Calculations on rock-salt lanthanum monoarsenide (space group No. 225) (under 3 GPa) with GGA-PBEsol (remark: doubtful) yield an average DOS within approximately ±0.2 eV of the Fermi level of 0.129 states/eV per atom. With PBEsol+SOC, we obtain for antiperovskite SnSc3C an average DOS within approximately ±0.2 eV of the Fermi level of 0.486 states/eV per atom. Calculations on intermetallic PtCdGa4Bi4 (space group No. 21) (under 4.5 GPa) with BLYP yield an average DOS within approximately ±0.2 eV of the Fermi level of 0.481 states/eV per atom. With WC, we obtain for nickel tin silicide (Ni4Sn3Si) (space group No. 6) ((010)-plane biaxial strain: +1.5%) an average DOS within approximately ±0.2 eV of the Fermi level of 0.334 states/eV per atom. With GGA-PBEsol, we obtain for B2 AlNi (space group Pm-3m) (+4.5% biaxial strain in the (111) plane) an average DOS within approximately ±0.2 eV of the Fermi level of 0.438 states/eV per atom, a Fermi-surface average of v_F of 7.048 10⁵ m/s, a strain-induced change in total energy of 51.59 meV atom⁻¹ and a half-trace of the in-plane stress tensor (compression negative) of 14.52 GPa. With rev-vdW-DF2, we obtain for copper tin aluminum sulfide (CuSnAl2S5) (space group No. 156) (under 8 GPa) an average DOS within approximately ±0.2 eV of the Fermi level of 0.331 states/eV per atom. Calculations on InBi (indium monobismuthide) (space group No. 129) (uniaxial strain ∥ [001]: -2.4%) with PBEsol+SOC (remark: doubtful) yield an average DOS within approximately ±0.2 eV of the Fermi level of 0.221 states/eV per atom. With DFT-LDA, we obtain for WGa2B2 (space group Imm2) (-2.4% biaxial strain in the (100) plane) (remark: doubtful) an average DOS within approximately ±0.2 eV of the Fermi level of 0.063 states/eV per atom.